Simulation summary

formula & system & functional & remark & result \\
\hline
OH-terminated α-cristobalite SiO2(101) bearing 4.9 single Si–OH groups per square nanometer & C atom (in a molecule with no bond to the surface; bonded to 3 H and C) of intact adsorbed HexSH, coverage 0.61 per nm² & HSE06 ΔSCF on r²SCAN+rVV10 geometries & its lab check passed, but had no case like this & C 1s XPS binding energy referred to the vacuum level of the surface before adsorption and calibrated to a single measured peak 289.61 eV \\
Ir(111) surface with a 1/4 ML (2×2) oxygen overlayer in fcc hollow sites & C atom (bonded to 3 H and C; one of 3 alike) of intact adsorbed GaEt3, coverage 0.98 per nm² & r²SCAN ΔSCF on r²SCAN+rVV10 geometries & its lab check passed, but had no case like this; at best metastable, as a reacted form is lower & binding energy E_b of the carbon 1s level with respect to the Fermi energy after calibration to one experimental line 283.35 eV \\
bare NiAl(110) & C atom (bonded to H, O and 2 C) of intact adsorbed iPrOH, coverage 1.08 per nm² & r²SCAN ΔSCF on r²SCAN+rVV10 geometries & its lab check passed, but had no case like this; the hole is probably overscreened in this small cell & binding energy E_b of the carbon 1s level with respect to the Fermi energy after calibration to one experimental line 286.93 eV \\
0.5 ML O(3-fold hollow)/Mo(110)-(2×1) & C atom (bonded to O and 2 C) of intact adsorbed acetone, coverage 0.89 per nm² & r²SCAN ΔSCF on r²SCAN+rVV10 geometries & - & binding energy E_b of the carbon 1s level with respect to the Fermi energy after calibration to one experimental line 285.59 eV \\
Si(100)-(2×1), with one NH2 and one H on each dimer, and every NH2 on the same side of the row & C atom (in C5H8O2; bonded to H and 2 C) of reacted acetylacetone (enol) (inserted into a surface Si-Si bond), coverage 0.85 per nm² & HSE06 ΔSCF on r²SCAN+rVV10 geometries & other products may be lower & C 1s XPS binding energy referred to the vacuum level of the surface before adsorption and calibrated to a single measured peak 288.26 eV \\
gaseous trifluoroacetylacetone (enol) (Htfac) & C atom (bonded to 3 F and C), isolated molecule & HSE06 ΔSCF on r²SCAN+rVV10 geometries & - & C 1s binding energy (referenced to the vacuum level, calibrated to one measured line) 298.50 eV; C 1s CLS relative to C coordinated to 4 H in an isolated CH4 molecule 7.66 eV \\
clean TiN(100) & C atom (in C3H5O2; bonded to 3 H and C) of reacted EtCOOH (split into C3H5O2 (on Ti) and H (on Ti)), coverage 0.86 per nm² & RPBE ΔSCF on r²SCAN+rVV10 geometries & its lab check passed, but had no case like this; other products may be lower; the hole is probably overscreened in this small cell; a charge-transfer final state, so the main line may lie higher & binding energy E_b of the carbon 1s level with respect to the Fermi energy after calibration to one experimental line 286.06 eV \\
clean RuAl(110) & C atom (in CH3S; bonded to 3 H and S) of reacted MeSH (split into CH3S (on Ru) and H (on Ru)), coverage 1.00 per nm² & PBEsol ΔSCF on r²SCAN+rVV10 geometries & its lab check passed, but had no case like this; other products may be lower & binding energy E_b of the carbon 1s level with respect to the Fermi energy after calibration to one experimental line 284.43 eV \\